Calculated properties

Task: estimate the PBEsol ΔSCF on r²SCAN+rVV10 geometries result for a surface Ru atom (bonded to 6 Al and 4 Ru, and to Si of the adsorbate; 0.1 Å above the adsorbate-free surface's top heavy atom; one of 2 alike) beside intact adsorbed SiCl2 on bare RuAl(110) (coverage 1.00 per nm²) (remark: its lab check passed, but had no case like this; at best metastable, as a reacted form is lower).
Answer: ruthenium 3d5/2 core-electron binding energy shift (ΔCEBE) from the same level in the substrate 0.09 eV